crystal & system & theory & remark & unit-cell parameter a [angstrom] & lattice constant c [angstrom] \\
\hline
Cr-doped layered hexagonal AlN (8.33% of cation sites, layers held flat) & 0 GPa, Al$_{44}$Cr$_4$N$_{48}$ quasirandom supercell, single configuration & r2SCAN+rVV10 & not checked against measurements & 3.309 & 4.124 \\